DFT results

Calculations on LaMgNi2Ga2 in P-3m1 (6 GPa) with AM05 yield a density of electronic states g(E) within roughly 0.2 eV on either side of the Fermi level of 0.590 states/eV per atom.